1. 3R-Ta2CS2 (R-3m): r2SCAN+rVV10 depth of a free layer's highest filled level below the vacuum's 5.58 eV, step in the vacuum level across a free layer 0.00 eV, calculated excess of a free layer's band gap over the crystal's 0.00 eV, net moment of a free layer 0 μB per nm², exfoliation energy 25.4 meV/Å²
2. Na2Al4O7 (P-31m): r2SCAN+rVV10 density 3.34 g/cm³, energy above competing phases 40 meV/atom, cohesive energy 5.87 eV/atom
3. Hg(SCN)Cl (Pnma): HSE06 calculated band gap 3.55 eV
4. Ga4AlSbP4 (Cm): an optimally tuned hybrid (PBE-based) tuned share of exact exchange at short range 25.8 %, spread of the Wannier function that it's tuned on 4.20 Å²